Calculated properties

compound, method, remark, 0 K thermochemical threshold energy [eV]
Be(OH)⁻ + OH channel of dissociative attachment to Be(OH)2 in the gas phase, PBE0-D3(BJ)//ωB97X-D3(BJ), not checked against measurements, 4.96